Relaxed structures from a DFT study of these cases:
- F on N's site with added H near the interface of Al2O3 on GaN(0001)
- F on N's site near the interface of Al2O3 on GaN(0001)

They can include metastable forms and reference structures, such as a clean host or a free molecule. Learned potentials proposed many of the starting structures, and made any amorphous part.

A periodic cell (Al52FGa75H5N74O79, charge -1), relaxed in r2SCAN:
286
Lattice="11.4785 0 0 -0.4415 11.47 0 -0.3313 -0.3754 23.6772" pbc="T T T"
N 7.854 5.493 0.033
N 0.792 10.083 0.029
N 8.733 2.453 0.103
N 2.524 4.002 0.055
N 10.947 4.78 0.109
N 6.959 8.552 0.148
N 6.535 0.167 0.225
N 0.332 1.681 0.171
N 4.746 6.263 0.167
N 1.682 7.059 0.242
N 3.905 9.362 0.183
N 10.037 7.833 0.29
N 9.148 10.89 0.272
Ga 5.155 1.479 0.662
Ga 2.155 2.19 0.677
Ga 7.349 3.735 0.67
Ga 4.309 4.462 0.735
Ga 2.543 10.622 0.735
Ga 8.294 0.728 0.845
Ga 10.471 3.002 0.752
Ga 1.221 5.236 0.78
Ga 9.57 6.001 0.79
Ga 6.553 6.748 0.77
Ga 3.478 7.57 0.811
Ga 0.337 8.352 0.823
Ga 5.667 9.824 0.825
Ga 10.961 11.331 0.785
Ga 8.679 9.085 0.881
N 2.109 2.189 2.646
N 5.184 1.437 2.652
N 10.494 2.959 2.7
N 7.392 3.726 2.667
N 4.309 4.485 2.694
N 1.222 5.253 2.724
N 9.602 6.013 2.737
N 6.528 6.785 2.727
N 3.435 7.557 2.746
N 2.539 10.614 2.698
N 10.949 11.365 2.726
N 8.283 0.685 2.77
N 0.35 8.324 2.756
N 8.718 9.087 2.802
N 5.648 9.849 2.76
Ga 3.432 0.929 3.329
Ga 0.35 1.689 3.339
Ga 5.637 3.211 3.328
Ga 2.553 3.961 3.327
Ga 6.503 0.18 3.367
Ga 8.718 2.478 3.363
Ga 10.926 4.739 3.356
Ga 7.834 5.495 3.361
Ga 4.761 6.267 3.35
Ga 1.669 7.036 3.375
Ga 10.053 7.798 3.381
Ga 6.955 8.563 3.412
Ga 3.868 9.35 3.367
Ga 0.794 10.106 3.391
Ga 9.175 10.878 3.397
N 6.513 0.174 5.313
N 3.428 0.921 5.284
N 0.342 1.679 5.291
N 8.724 2.458 5.315
N 5.641 3.222 5.285
N 2.553 3.954 5.274
N 10.911 4.73 5.297
N 7.84 5.514 5.311
N 4.757 6.284 5.301
N 1.659 7.023 5.322
N 10.061 7.799 5.329
N 3.869 9.344 5.315
N 0.785 10.094 5.332
N 9.18 10.868 5.341
N 6.968 8.579 5.352
Ga 5.186 1.446 5.948
Ga 4.313 4.497 5.924
Ga 1.209 5.207 5.893
Ga 3.431 7.556 5.938
Ga 8.283 0.669 5.965
Ga 2.101 2.179 5.95
Ga 10.496 2.943 5.957
Ga 7.4 3.735 5.959
Ga 9.604 6.019 5.966
Ga 6.523 6.79 5.969
Ga 0.341 8.311 5.97
Ga 8.749 9.079 5.991
Ga 5.636 9.862 5.969
Ga 2.548 10.617 5.968
Ga 10.946 11.374 5.984
N 1.186 5.157 7.819
N -0.074 -0.117 7.929
N 8.29 0.655 7.912
N 5.179 1.464 7.889
N 2.09 2.167 7.9
N 10.498 2.919 7.906
N 7.407 3.748 7.906
N 4.305 4.526 7.862
N 9.605 6.025 7.912
N 6.525 6.817 7.909
N 3.4 7.565 7.897
N 0.368 8.292 7.933
N 8.787 9.071 7.938
N 5.637 9.876 7.909
N 2.544 10.62 7.905
Ga 1.647 6.935 8.38
Ga 8.72 2.444 8.54
Ga 5.621 3.254 8.525
Ga 2.565 3.947 8.499
Ga 10.884 4.714 8.535
Ga 4.747 6.318 8.543
Ga 6.991 8.617 8.542
Ga 6.506 0.208 8.567
Ga 3.43 0.923 8.566
Ga 0.337 1.652 8.609
Ga 7.837 5.541 8.582
Ga 10.103 7.776 8.638
Ga 3.866 9.359 8.563
Ga 0.807 10.081 8.617
Ga 9.198 10.869 8.589
H 1.456 6.399 9.985
N 5.608 3.324 10.446
N 2.6 3.928 10.438
N 4.682 6.443 10.446
N 6.493 0.306 10.509
N 3.423 0.962 10.514
N 8.712 2.462 10.469
N 10.825 4.705 10.488
N 7.809 5.582 10.543
N 7.039 8.693 10.466
N 3.911 9.471 10.475
N 9.228 10.892 10.531
N 0.323 1.647 10.6
N 10.239 7.763 10.585
N 0.829 10.116 10.553
Ga 1.182 5.048 11.002
Ga 2.112 2.196 11.144
Ga 10.439 2.914 11.137
Ga 7.382 3.757 11.061
Ga 4.336 4.659 11.126
Ga 6.459 6.918 11.102
Ga 8.863 9.092 11.109
Ga 5.676 9.966 11.076
Ga 8.284 0.68 11.187
Ga 5.139 1.586 11.175
Ga 2.571 10.667 11.192
Ga 9.576 6.052 11.28
Ga 3.297 7.777 11.264
Ga -0.502 11.284 11.3
Ga 0.682 8.294 11.382
F 2.84 5.794 12.263
H 8.353 0.615 12.718
O 0.694 4.97 12.781
O 7.331 3.309 12.865
O 4.997 4.86 12.93
O 6.654 7.439 12.857
O 4.055 7.755 12.943
O 9.109 8.994 12.949
O 5.444 10.128 12.899
O 4.704 2.021 12.959
O 1.835 2.466 12.976
O 10.366 2.901 13.091
O 9.076 6.133 13.149
O -0.208 10.717 13.103
O 2.591 10.854 13.088
O 0.196 7.856 13.263
Al 5.632 3.364 13.75
Al 8.203 7.684 13.685
Al 0.482 3.493 13.773
Al 4.017 6.173 13.757
Al 5.405 8.5 13.823
Al 8.719 2.888 13.905
Al 0.807 6.331 13.905
Al 4.201 10.953 13.935
Al 10.605 9.221 14.087
Al 1.163 11.128 14.34
Al 2.932 2.387 14.397
O 2.418 6.197 14.688
O 8.657 1.33 14.791
O -0.277 5.281 14.934
Al 9.377 5.737 14.925
O 6.987 8.631 14.886
O 5.538 0.562 15.005
O 4.14 3.597 14.97
O 4.359 9.518 14.998
O 5.033 6.846 15.094
O 9.598 7.631 15.133
O 0.445 0.783 15.2
O 3.068 0.752 15.196
O 6.674 3.005 15.232
O 8.973 4.035 15.182
O 1.415 3.122 15.287
O 0.715 9.613 15.26
O 9.454 10.274 15.253
Al 10.175 0.532 15.389
Al 7.031 1.206 15.609
O 7.55 5.966 15.713
Al 7.966 9.662 15.966
Al 6.459 7.311 16.116
Al 7.46 4.247 16.292
Al 2.523 6.558 16.403
Al 4.499 0.887 16.492
Al 0.685 2.05 16.614
O 7.224 11.102 16.57
Al 4.318 3.997 16.684
Al -0.074 5.225 16.7
Al 4.126 9.223 16.663
O 10.362 1.582 16.806
O 0.808 6.739 16.835
O 2.689 8.254 16.806
Al 0.962 8.9 16.866
O 9.776 5.87 17.039
Al 9.566 7.64 17.025
O 7.951 8.323 17.137
O 6.154 1.48 17.226
O 3.811 2.403 17.278
O 5.899 4.536 17.361
O 3.186 5.24 17.385
O 5.351 8.093 17.367
O 0.174 3.689 17.507
O 10.734 8.894 17.451
O 4 10.805 17.48
O 8.503 3.853 17.781
Al 9.505 2.462 18.027
Al 7.12 0.371 18.084
O 1.526 1.419 18.122
O 1.543 9.802 18.451
O 8.495 1.172 18.745
Al 9.058 5.388 18.726
Al 3.295 2.322 18.962
O 9.671 7.244 19.089
Al 5.069 7.685 19.061
Al 10.268 9.308 19.123
Al 1.542 -0.046 19.155
Al 5.879 4.636 19.179
O 5.911 10.797 19.271
O -0.626 11.036 19.279
Al 0.325 3.491 19.362
O 2.159 3.686 19.392
Al 2.913 5.343 19.352
O 4.635 6.015 19.403
O 3.749 8.82 19.443
O 8.69 10.14 19.393
Al 4.097 10.661 19.369
O 10.557 2.229 19.46
O 10.7 4.972 19.487
O 1.644 6.648 19.454
O 3.39 0.6 19.599
Al 9.874 0.513 19.674
O 4.819 3.261 19.674
O 7.516 5.211 19.712
Al 1.94 8.453 19.653
Al -0.213 6.687 19.86
O 6.495 8.089 19.946
Al 7.118 9.678 19.86
O 0.111 8.521 20.107
O 1.577 -0.295 21.121
O 6.73 2.077 21.336
O 0.528 3.611 21.304
O 3.032 5.161 21.301
O 3.979 10.627 21.33
O 9.334 0.645 21.407
O 3.405 2.283 21.548
Al 5.237 2.935 21.542
O 5.792 4.77 21.538
O 2.042 8.64 21.477
O 8.951 3.857 21.574
Al 7.587 5.13 21.649
O 10.79 6.325 21.591
O 7.232 9.76 21.636
Al 3.154 0.455 21.662
O 8.013 6.916 21.732
O 4.828 7.639 21.745
O 10.017 9.266 21.75
Al 2.234 3.647 21.832
Al 0.474 9.586 21.759
Al 8.342 2.135 21.896
Al 10.602 4.516 21.898
Al 6.626 8.069 21.888
Al 4.47 5.897 21.985
Al 3.666 9.004 22.004
Al 9.617 7.531 22.142
Al 8.757 10.484 22.128
H -0.024 1.283 22.827
H 6.239 -0.241 22.881
H 1.35 6.714 22.899
N 3.088 0.505 23.638
N 5.259 2.858 23.64

A periodic cell (Al52FGa75H5N74O79, charge +3), relaxed in r2SCAN:
286
Lattice="11.4785 0 0 -0.4415 11.47 0 -0.3313 -0.3754 23.6772" pbc="T T T"
N 7.869 5.504 0.044
N 8.747 2.466 0.119
N 2.534 4.005 0.076
N 10.958 4.795 0.149
N 0.804 10.091 0.057
N 6.55 0.176 0.235
N 0.343 1.695 0.195
N 4.763 6.268 0.19
N 6.972 8.561 0.157
N 3.913 9.362 0.207
N 1.691 7.064 0.265
N 10.049 7.845 0.305
N 9.165 10.909 0.276
Ga 5.173 1.486 0.671
Ga 2.166 2.197 0.695
Ga 7.364 3.748 0.679
Ga 4.321 4.466 0.745
Ga 2.555 10.629 0.748
Ga 10.482 3.013 0.773
Ga 1.237 5.243 0.803
Ga 9.578 6.016 0.808
Ga 6.57 6.759 0.777
Ga 3.489 7.571 0.826
Ga 0.349 8.358 0.839
Ga 5.68 9.834 0.825
Ga 10.972 11.345 0.797
Ga 8.306 0.74 0.85
Ga 8.69 9.104 0.88
N 5.195 1.446 2.663
N 2.116 2.202 2.672
N 10.505 2.976 2.728
N 7.404 3.736 2.682
N 4.317 4.487 2.712
N 6.545 6.792 2.74
N 2.548 10.626 2.715
N 10.956 11.38 2.746
N 8.294 0.699 2.782
N 1.235 5.263 2.754
N 9.615 6.02 2.759
N 3.446 7.562 2.769
N 0.36 8.331 2.783
N 8.727 9.101 2.808
N 5.661 9.86 2.765
Ga 3.442 0.942 3.325
Ga 0.357 1.704 3.346
Ga 5.651 3.216 3.323
Ga 2.56 3.972 3.34
Ga 4.779 6.268 3.337
Ga 3.883 9.363 3.349
Ga 6.515 0.191 3.356
Ga 8.73 2.49 3.366
Ga 10.94 4.754 3.371
Ga 7.848 5.502 3.363
Ga 1.681 7.043 3.381
Ga 10.054 7.808 3.372
Ga 6.965 8.573 3.399
Ga 0.801 10.12 3.383
Ga 9.18 10.89 3.39
N 6.523 0.186 5.314
N 3.434 0.937 5.296
N 0.344 1.698 5.321
N 8.74 2.472 5.337
N 5.652 3.223 5.293
N 2.552 3.969 5.313
N 10.934 4.749 5.34
N 7.861 5.516 5.329
N 4.779 6.279 5.302
N 10.052 7.805 5.333
N 3.885 9.361 5.31
N 0.786 10.113 5.345
N 1.674 7.035 5.359
N 6.973 8.586 5.354
N 9.179 10.879 5.353
Ga 8.284 0.685 5.949
Ga 5.196 1.45 5.93
Ga 2.108 2.188 5.945
Ga 7.407 3.74 5.948
Ga 4.327 4.493 5.901
Ga 1.222 5.225 5.922
Ga 6.542 6.793 5.941
Ga 3.473 7.569 5.884
Ga 0.325 8.324 5.915
Ga 5.651 9.877 5.938
Ga 2.562 10.629 5.928
Ga 11.38 -0.078 5.953
Ga 10.502 2.967 5.964
Ga 9.616 6.029 5.969
Ga 8.746 9.088 5.968
N -0.098 -0.097 7.946
N 8.283 0.674 7.921
N 5.178 1.452 7.891
N 2.089 2.177 7.928
N 7.409 3.746 7.914
N 4.318 4.505 7.857
N 1.214 5.226 7.938
N 9.625 6.037 7.95
N 6.547 6.812 7.902
N 3.462 7.571 7.865
N 0.34 8.303 7.904
N 8.773 9.08 7.94
N 5.648 9.89 7.9
N 2.548 10.616 7.894
N 10.512 2.965 7.954
Ga 1.695 7.027 8.233
Ga 3.436 0.918 8.535
Ga 8.724 2.457 8.526
Ga 5.631 3.231 8.501
Ga 2.586 3.957 8.49
Ga 4.782 6.28 8.465
Ga 6.977 8.613 8.503
Ga 3.894 9.361 8.49
Ga 0.783 10.095 8.459
Ga 9.163 10.874 8.549
Ga 6.504 0.21 8.553
Ga 0.331 1.671 8.572
Ga 10.906 4.755 8.578
Ga 7.852 5.532 8.552
Ga 10.08 7.801 8.622
H 1.593 8.905 10.081
F 1.868 6.943 10.33
N 5.607 3.251 10.444
N 2.604 3.927 10.444
N 4.787 6.285 10.403
N 6.956 8.658 10.446
N 3.901 9.352 10.445
N 1.059 9.696 10.438
N 6.453 0.27 10.532
N 3.404 0.889 10.508
N 8.721 2.464 10.473
N 7.842 5.537 10.527
N 9.148 10.873 10.515
N 0.309 1.626 10.618
N 10.894 4.768 10.612
N 10.074 7.803 10.605
Ga 7.371 3.734 11.037
Ga 2.127 2.167 11.101
Ga 4.349 4.542 11.1
Ga 1.225 5.044 11.067
Ga 6.533 6.844 11.069
Ga 3.709 7.621 11.14
Ga 8.681 9.104 11.133
Ga 5.654 9.939 11.097
Ga 8.22 0.711 11.187
Ga 5.109 1.544 11.194
Ga 10.423 2.958 11.15
Ga 2.625 10.595 11.182
Ga 9.537 6.058 11.33
Ga 11.163 -0.02 11.353
Ga -0.027 8.637 11.668
H 8.355 0.606 12.719
O 1.746 5.537 12.659
O -0.207 10.308 12.722
O 7.265 3.338 12.848
O 6.532 7.381 12.821
O 1.877 2.354 12.933
O 4.762 4.812 12.921
O 3.816 7.564 12.931
O 5.289 10.011 12.9
O 4.616 2.041 12.987
O 9.017 8.918 12.961
O 2.539 10.733 13.037
O 10.336 2.859 13.079
O 9.015 6.13 13.159
O 0.161 7.809 13.317
Al 8.062 7.621 13.705
Al 5.593 3.379 13.77
Al 0.401 2.447 13.915
Al 8.631 2.914 13.933
Al 3.917 6.062 13.913
Al 5.271 8.378 13.854
Al 0.936 6.326 13.954
Al 4.107 10.878 14.008
Al 1.16 11.016 14.226
O 0.143 0.732 14.333
Al 3.065 2.286 14.318
Al 10.458 9.054 14.259
O 8.622 1.342 14.814
O -0.248 5.386 14.87
Al 9.4 5.756 14.935
O 2.438 6.183 14.914
O 6.924 8.6 14.861
O 5.458 0.557 15.005
O 4.143 3.571 15.018
O 5.052 6.841 15.034
O 4.266 9.436 15.022
O 2.995 0.6 15.105
O 6.703 2.996 15.191
O 9.004 4.044 15.171
O 9.569 7.662 15.16
O 9.395 10.267 15.231
Al 10.124 0.513 15.3
O 1.45 2.799 15.31
O 0.586 9.665 15.257
Al 6.98 1.181 15.602
O 7.526 5.957 15.64
Al 7.907 9.621 15.955
Al 6.447 7.289 16.142
Al 7.47 4.248 16.289
O 7.144 11.064 16.511
Al 4.504 0.859 16.57
O 10.632 1.574 16.641
Al -0.099 5.291 16.649
Al 2.459 6.571 16.607
Al 4.094 9.201 16.721
Al 4.306 3.97 16.752
O 2.623 8.29 16.84
Al 0.846 2.248 16.881
O 0.731 6.806 16.926
Al 0.905 8.935 16.912
O 9.732 5.856 16.979
Al 9.528 7.631 17.148
O 7.887 8.282 17.12
O 6.152 1.476 17.22
O 3.77 2.363 17.308
O 5.912 4.523 17.358
O 5.297 8.027 17.367
O 10.663 8.963 17.447
O 0.257 3.803 17.517
O 3.178 5.21 17.461
O 4.011 10.79 17.507
O 8.553 3.799 17.73
Al 9.606 2.424 17.881
Al 7.139 0.353 18.057
O 1.578 1.438 18.249
O 8.611 1.112 18.538
O 1.514 9.819 18.469
Al 9.068 5.331 18.721
O 9.665 7.21 19.026
Al 3.329 2.317 19.059
Al 5.075 7.679 19.097
Al 10.298 9.378 19.146
Al 1.577 -0.05 19.248
Al 5.893 4.639 19.204
O 5.945 10.819 19.278
O -0.603 11.081 19.312
O 10.592 2.249 19.358
O 2.162 3.683 19.449
Al 2.932 5.334 19.432
O 4.652 6.009 19.427
O 3.752 8.827 19.435
O 8.704 10.154 19.387
Al 4.138 10.654 19.428
Al 0.325 3.545 19.45
O 10.701 4.984 19.476
O 1.667 6.646 19.465
O 3.434 0.577 19.635
Al 9.887 0.547 19.661
O 4.832 3.264 19.674
O 7.54 5.183 19.694
Al 1.943 8.453 19.67
Al -0.217 6.692 19.851
O 6.509 8.106 19.946
Al 7.141 9.69 19.882
O 0.104 8.51 20.089
O 1.604 -0.297 21.154
O 6.75 2.087 21.325
O 0.515 3.627 21.336
O 3.049 5.16 21.337
O 9.333 0.676 21.377
O 4.009 10.61 21.363
O 3.415 2.283 21.54
O 5.813 4.775 21.536
O 2.042 8.643 21.486
Al 5.261 2.941 21.57
O 8.97 3.87 21.588
O 10.786 6.335 21.585
O 7.258 9.77 21.648
Al 3.187 0.45 21.701
Al 7.607 5.14 21.659
O 8.026 6.926 21.727
O 4.839 7.641 21.747
O 10.04 9.285 21.752
Al 0.485 9.59 21.798
Al 8.351 2.156 21.916
Al 2.239 3.646 21.856
Al 6.64 8.08 21.899
Al 10.602 4.541 21.956
Al 4.493 5.899 22.011
Al 3.669 8.992 22.034
Al 8.778 10.511 22.13
Al 9.626 7.546 22.157
H 6.255 -0.233 22.891
H -0.011 1.302 22.85
H 1.36 6.717 22.922
N 5.274 2.866 23.647
N 3.103 0.514 23.661

A periodic cell (Al52FGa75H5N74O79, charge +1), relaxed in r2SCAN:
286
Lattice="11.4785 0 0 -0.4415 11.47 0 -0.3313 -0.3754 23.6772" pbc="T T T"
N 7.875 5.508 0.04
N 0.808 10.097 0.042
N 8.757 2.474 0.114
N 2.538 4.013 0.062
N 10.965 4.799 0.139
N 6.978 8.565 0.147
N 6.557 0.184 0.227
N 0.349 1.701 0.192
N 4.765 6.272 0.183
N 3.92 9.372 0.196
N 1.698 7.071 0.252
N 10.051 7.848 0.296
N 9.168 10.913 0.264
Ga 5.176 1.491 0.666
Ga 2.173 2.207 0.695
Ga 7.368 3.752 0.678
Ga 4.323 4.472 0.745
Ga 2.559 10.636 0.743
Ga 8.316 0.747 0.847
Ga 10.491 3.023 0.78
Ga 1.243 5.251 0.8
Ga 9.587 6.02 0.813
Ga 6.574 6.763 0.775
Ga 3.494 7.581 0.822
Ga 0.354 8.364 0.832
Ga 5.688 9.84 0.821
Ga 10.978 11.349 0.794
Ga 8.698 9.107 0.879
N 5.205 1.455 2.655
N 2.129 2.216 2.668
N 10.522 2.989 2.731
N 7.416 3.743 2.676
N 4.323 4.495 2.706
N 1.247 5.272 2.741
N 6.557 6.798 2.732
N 2.557 10.635 2.706
N 10.972 11.387 2.74
N 8.311 0.708 2.775
N 9.634 6.028 2.76
N 3.459 7.571 2.754
N 0.373 8.339 2.766
N 8.746 9.106 2.804
N 5.676 9.867 2.755
Ga 3.451 0.952 3.329
Ga 5.659 3.227 3.325
Ga 4.788 6.278 3.344
Ga 6.529 0.198 3.353
Ga 0.373 1.711 3.355
Ga 8.746 2.5 3.371
Ga 2.565 3.989 3.361
Ga 10.966 4.767 3.397
Ga 7.865 5.511 3.366
Ga 1.694 7.052 3.385
Ga 10.079 7.816 3.392
Ga 6.982 8.58 3.4
Ga 3.895 9.369 3.35
Ga 0.813 10.119 3.395
Ga 9.197 10.896 3.393
N 6.544 0.195 5.301
N 3.445 0.954 5.292
N 0.366 1.706 5.322
N 8.764 2.484 5.332
N 5.667 3.236 5.288
N 2.556 3.997 5.325
N 7.884 5.527 5.321
N 4.794 6.287 5.294
N 1.696 7.047 5.327
N 10.092 7.814 5.345
N 7 8.594 5.345
N 3.902 9.37 5.296
N 0.803 10.107 5.348
N 9.202 10.886 5.346
N 10.973 4.769 5.359
Ga 8.308 0.692 5.947
Ga 5.214 1.459 5.925
Ga 7.426 3.752 5.948
Ga 4.334 4.506 5.917
Ga 6.558 6.801 5.94
Ga 3.468 7.574 5.913
Ga 5.668 9.881 5.933
Ga 2.578 10.635 5.928
Ga -0.072 -0.075 5.963
Ga 2.125 2.215 5.966
Ga 10.531 2.985 5.978
Ga 1.257 5.288 6.012
Ga 9.641 6.04 5.987
Ga 0.382 8.303 5.991
Ga 8.778 9.091 5.978
N 3.504 7.586 7.83
N -0.069 -0.084 7.944
N 8.314 0.68 7.905
N 5.204 1.459 7.873
N 2.114 2.205 7.944
N 7.427 3.757 7.904
N 4.323 4.508 7.867
N 6.58 6.817 7.888
N 0.408 8.289 7.947
N 8.808 9.085 7.942
N 5.682 9.9 7.88
N 2.567 10.629 7.88
N 10.536 2.98 7.954
N 1.256 5.296 7.995
N 9.646 6.048 7.955
Ga 6.532 0.213 8.539
Ga 3.46 0.923 8.527
Ga 8.744 2.465 8.518
Ga 5.645 3.24 8.492
Ga 2.578 3.998 8.543
Ga 4.801 6.301 8.451
Ga 7.004 8.618 8.496
Ga 3.917 9.362 8.479
Ga 0.809 10.09 8.466
Ga 0.355 1.685 8.589
Ga 10.951 4.782 8.597
Ga 7.875 5.544 8.56
Ga 10.139 7.808 8.633
Ga 9.194 10.881 8.553
Ga 1.816 7.077 8.734
H 1.478 8.898 10.155
N 5.614 3.247 10.428
N 4.79 6.293 10.379
N 6.978 8.663 10.434
N 3.925 9.369 10.417
N 6.484 0.259 10.496
N 3.446 0.871 10.479
N 8.695 2.443 10.453
N 2.603 3.92 10.528
N 7.824 5.548 10.531
N 1.002 9.774 10.486
N 9.19 10.877 10.518
N 0.332 1.626 10.622
N 10.842 4.737 10.589
N 10.092 7.794 10.62
Ga 3.43 7.558 10.932
Ga 7.372 3.736 11.029
Ga 2.176 2.108 11.124
Ga 4.376 4.559 11.066
Ga 6.49 6.87 11.062
Ga 8.703 9.108 11.12
Ga 5.644 9.928 11.058
Ga 8.236 0.688 11.185
Ga 5.148 1.524 11.171
Ga 10.382 2.921 11.156
Ga 2.656 10.58 11.175
Ga 11.262 -0.083 11.319
Ga 1.126 4.806 11.27
Ga 9.522 6.047 11.326
Ga -0.016 8.588 11.738
F 1.653 6.455 12.059
H 8.299 0.579 12.718
O 7.25 3.365 12.844
O 6.554 7.396 12.82
O 3.903 7.577 12.781
O -0.191 10.296 12.789
O 1.965 2.076 12.949
O 4.723 4.793 12.913
O 5.322 10.069 12.868
O 4.696 1.973 12.962
O 10.227 2.773 13.046
O 0.834 4.411 13.047
O 9.024 8.953 12.955
O 2.548 10.753 13.035
O 9.007 6.15 13.172
O 0.07 7.731 13.381
Al 5.583 3.345 13.75
Al 8.078 7.662 13.69
Al 0.469 2.729 13.774
Al 0.819 6.082 13.8
Al 3.994 6.15 13.828
Al 5.274 8.433 13.765
Al 8.614 2.919 13.925
Al 4.119 10.918 13.97
Al 1.117 11.082 14.182
O 0.168 0.858 14.31
Al 10.472 9.073 14.274
Al 3.038 2.239 14.368
O 2.402 6.113 14.676
O 8.604 1.359 14.827
O 6.925 8.629 14.846
O 5.468 0.554 15.013
O 4.16 3.503 15.001
O -0.335 5.468 14.994
Al 9.356 5.782 14.953
O 5.024 6.885 15.03
O 4.286 9.458 14.966
O 3.019 0.586 15.165
Al 10.161 0.581 15.229
O 6.69 2.998 15.19
O 8.964 4.067 15.169
O 9.504 7.703 15.186
O 9.407 10.321 15.219
O 1.481 2.843 15.298
O 0.581 9.707 15.253
Al 6.976 1.19 15.607
O 7.498 5.975 15.687
Al 7.922 9.66 15.926
Al 6.437 7.339 16.117
Al 7.45 4.247 16.285
Al 2.456 6.559 16.401
Al 4.483 0.851 16.547
O 7.128 11.07 16.512
O 10.619 1.589 16.641
Al 4.292 3.962 16.713
Al -0.132 5.341 16.72
O 2.634 8.275 16.715
Al 4.091 9.208 16.655
Al 0.83 2.263 16.831
O 0.773 6.819 16.927
Al 0.914 8.916 16.868
O 9.692 5.9 17.059
Al 9.488 7.672 17.148
O 7.865 8.347 17.134
O 6.134 1.479 17.228
O 3.766 2.368 17.308
O 5.29 8.053 17.347
O 5.891 4.502 17.352
O 3.163 5.239 17.355
O 10.674 8.955 17.441
O 0.236 3.813 17.52
O 4.008 10.775 17.491
O 8.541 3.799 17.735
Al 9.596 2.42 17.872
Al 7.129 0.355 18.05
O 1.558 1.451 18.226
O 1.53 9.801 18.439
O 8.599 1.114 18.545
Al 9.044 5.33 18.727
Al 3.321 2.321 19.042
O 9.663 7.29 19.078
Al 5.066 7.68 19.062
Al 10.286 9.35 19.144
Al 1.57 -0.055 19.205
Al 5.877 4.632 19.181
O 5.938 10.815 19.271
O -0.606 11.067 19.293
O 10.579 2.256 19.361
Al 0.318 3.552 19.422
O 2.163 3.705 19.41
Al 2.911 5.359 19.377
O 4.635 6.006 19.382
O 3.745 8.819 19.429
O 8.704 10.161 19.399
Al 4.129 10.648 19.395
O 10.688 5.009 19.472
O 1.646 6.654 19.475
Al 9.887 0.54 19.647
O 3.424 0.576 19.611
O 4.834 3.256 19.68
O 7.519 5.19 19.692
Al 1.942 8.457 19.661
Al -0.223 6.715 19.861
O 6.495 8.098 19.932
Al 7.136 9.68 19.86
O 0.12 8.535 20.105
O 1.602 -0.296 21.133
O 6.757 2.101 21.329
O 0.519 3.64 21.314
O 3.047 5.168 21.313
O 4.005 10.616 21.344
O 9.336 0.678 21.372
O 3.404 2.286 21.523
O 5.805 4.784 21.535
O 2.051 8.645 21.484
Al 5.26 2.947 21.56
O 8.972 3.88 21.579
O 10.789 6.342 21.59
O 7.251 9.766 21.632
Al 3.18 0.451 21.681
Al 7.599 5.141 21.66
O 8.021 6.926 21.721
O 4.838 7.642 21.742
O 10.032 9.284 21.749
Al 2.241 3.659 21.844
Al 0.488 9.591 21.781
Al 8.361 2.161 21.911
Al 10.606 4.547 21.948
Al 6.636 8.079 21.889
Al 4.483 5.903 22.006
Al 3.674 9 22.023
Al 8.772 10.51 22.116
Al 9.62 7.55 22.151
H -0.008 1.309 22.848
H 6.262 -0.224 22.883
H 1.368 6.723 22.909
N 3.106 0.52 23.648
N 5.275 2.872 23.639
